Computed values

With GGA-PBE, we obtain for PdSe in P63/mmc (+2% uniaxial strain along [0001]) an average Fermi velocity of 4.278 10⁵ m/s, a strain energy E_s of 2.061 meV/atom and a uniaxial stress (tension positive) of 1.726 GPa.
With AM05, we obtain for AgInTe2 in #160 (remark: doubtful) an average Fermi velocity of 3.260 10⁵ m/s.
Calculations on InAlNSb in #156 (strained +1.5% in shear between [11-20] and [1-100]) with PBEsol+D3 (remark: doubtful) yield an average Fermi velocity of 3.998 10⁵ m/s.
With LDA, we obtain for GaBAsBi in #160 (remark: doubtful) an average Fermi velocity of 9.310 10⁵ m/s.
Calculations on B2 TiRu with vdW-DF-cx (remark: doubtful) yield an average Fermi velocity of 6.597 10⁵ m/s.
Calculations on AgAlTe2 in #164 (ε_biax = +3% in the (0001) plane) with GGA-PBEsol yield an average Fermi velocity of 3.799 10⁵ m/s, a strain energy E_s of 9.052 meV/atom and an average in-plane stress (tensile positive) of 2.010 GPa.
Calculations on hcp Co (ε_biax = +2.4% in the (0001) plane) with r²SCAN (remark: doubtful) yield an average Fermi velocity of 3.484 10⁵ m/s.
With LDA, we obtain for NiCu in #141 an average Fermi velocity of 2.010 10⁵ m/s.
Calculations on cubic ReO3 in #221 (under uniaxial strain of -1% in the [001] direction) with GGA-PBEsol yield an average Fermi velocity of 8.693 10⁵ m/s, a strain energy E_s of 2.960 meV/atom and a uniaxial stress (tension positive) of -6.798 GPa.
With GGA-PBEsol, we obtain for ordered MnS0.5Se0.5 in #156 (ε_biax = +1.6% in the (10-10) plane) (remark: not the ground state) an average Fermi velocity of 1.697 10⁵ m/s, a highest spin moment of any atom of 4.229 μ_B, a strain energy E_s of 1.837 meV/atom and an average in-plane stress (tensile positive) of 0.999 GPa.
With r2SCAN+D3(BJ), we obtain for Mg in Im-3m (remark: doubtful) an average Fermi velocity of 11.13 10⁵ m/s.
Calculations on MnPtGa2 in Fm-3m (on the lattice of MnCoGa2) with LDA yield an average Fermi velocity of 5.212 10⁵ m/s and a highest spin moment of any atom of 0.000 μ_B.
With GGA-PBEsol, we obtain for PbSnNCl in #160 (remark: doubtful) an average Fermi velocity of 4.819 10⁵ m/s.
With LAK, we obtain for δ-TaN an average Fermi velocity of 10.16 10⁵ m/s.
Calculations on BiAlPAs in Pmm2 with GGA-PBE yield an average Fermi velocity of 5.515 10⁵ m/s.
With GGA-PBEsol, we obtain for MoZrN2 in #187 (remark: doubtful) an average Fermi velocity of 2.654 10⁵ m/s.
With GGA-PBEsol, we obtain for Nb2CN in #123 (strained +0.75% in shear between [110] and [001]) an average Fermi velocity of 7.967 10⁵ m/s, a strain energy E_s of 0.271 meV/atom and a shear stress σ_s of 1.074 GPa.
With r²SCAN, we obtain for NiAg in #166 an average Fermi velocity of 3.928 10⁵ m/s and a highest spin moment of any atom of 0.642 μ_B.
Calculations on NiInSn in #38 with GGA-PBE yield an average Fermi velocity of 7.057 10⁵ m/s.
With GGA-PBE, we obtain for GdYO2 in #160 (ε_biax = -2% in the (0001) plane) an average Fermi velocity of 1.729 10⁵ m/s, a highest spin moment of any atom of 6.903 μ_B, a strain energy E_s of 9.025 meV/atom and an average in-plane stress (tensile positive) of -4.058 GPa.
With GGA-PBE, we obtain for AgAl in #166 (initial structure: CuPt type) (remark: doubtful) an average Fermi velocity of 9.565 10⁵ m/s.
With GGA-PBE, we obtain for BaGe in #63 (under uniaxial strain of -1% in the [001] direction) (remark: doubtful) an average Fermi velocity of 2.936 10⁵ m/s.
With revTPSS, we obtain for dhcp La (remark: doubtful) an average Fermi velocity of 2.516 10⁵ m/s.
Calculations on ordered CdS0.5Se0.5 in #166 with LDA yield an average Fermi velocity of 3.907 10⁵ m/s.
Calculations on ZnPbS2 in #99 with LDA yield an average Fermi velocity of 4.756 10⁵ m/s.
Calculations on ordered Hf0.5Zr0.5N in #187 (+2.4% (0001) biaxial strain, out-of-plane dimension fixed) with GGA-PBE (remark: doubtful) yield an average Fermi velocity of 4.492 10⁵ m/s.
Experiment gives MnTe (NiAs type, P63/mmc) at ambient pressure an ordered moment of 5 μB (for Mn). With LDA, we obtain for MnTe in #194 (pressurized to 1 GPa) an average Fermi velocity of 3.432 10⁵ m/s and a highest spin moment of any atom of 4.096 μ_B.
Calculations on tetragonal TiH2 with GGA-PBE (remark: doubtful) yield an average Fermi velocity of 2.139 10⁵ m/s.
Calculations on InAl2 in #139 (pressurized to 8 GPa) with LDA (remark: doubtful) yield an average Fermi velocity of 11.84 10⁵ m/s.
With GGA-PBEsol, we obtain for NaBi3 in Pm-3m (remark: doubtful) an average Fermi velocity of 8.697 10⁵ m/s.
With r²SCAN, we obtain for AuCu3-type MgPd3 (remark: doubtful) an average Fermi velocity of 3.328 10⁵ m/s.
With GGA-PBE, we obtain for γ-CuTi-type TiAg (remark: doubtful) an average Fermi velocity of 2.538 10⁵ m/s.